Calculated properties

wurtzite AlN (P63mc), defect pair of lithium on the aluminum site and gallium on the aluminum site, charge -2, atom: N with 2 Al at 1.81 Å, 1 Ga at 1.88 Å and 1 Li at 2.01 Å, 1.9 Å from the defect
functional: HSE06 ΔSCF on r2SCAN geometries
remark: such values missed their lab check
N 1s core-level shift relative to the perfect crystal: -2.01 eV

extra O atom at an interstitial site near the amorphous ZrO2/amorphous Al2O3 interface, 4.3 Å from interface 1 on the a-ZrO2 side, q = +2: 1 O + 2 Zr neighbours, q = -2: 3 Zr neighbours
functional: DFT-HSE06
remark: one site in one model; a metastable level; includes a wider rearrangement of the stack; the defect moves or rebonds away from this site; its depth differs with its charge; this method missed its lab check
(+2/+1) charge transition level above the VBM of amorphous ZrO2: 1.07 eV
trap level (+2/+1) below E_C of a-ZrO2: 3.99 eV
(+2/+1) charge transition level above the VBM of amorphous Al2O3: 1.10 eV
trap level (+2/+1) below E_C of a-Al2O3: 4.34 eV